Compound	Symmetry	Case	Functional	Surface energy [J/m2]
I5In4Tl(100)	#71	9.6 Å thin film	r2SCAN	0.11